Simulation summary

Crystal & Space group & Case & Theory & Remark & Result \\
\hline
indium gallium zinc oxide (InGaZnO4) & P2/m & O–Mg complex (O_i–Mg_Zn), Ga and Zn ordered in rows, charge -2, atom: O with 1 Ga at 1.87 Å, 2 Zn at 1.96 to 2.16 Å, 1 Mg at 2.14 Å and 1 O at 2.39 Å, part of the defect & HSE06 ΔSCF on r2SCAN geometries & such values missed their lab check & core-level O 1s binding-energy shift (relative to the mean over O's sites in the perfect crystal) -2.22 eV \\
low quartz (O2Si) & - & Zr–F complex (Zr_Si–F_O), charge +1, atom: O with 1 Si at 1.62 Å and 1 Zr at 1.90 Å, 1.9 Å from the defect & PBEsol ΔSCF on r2SCAN geometries & such values missed their lab check & core-level O 1s binding-energy shift (relative to the perfect crystal) -0.06 eV \\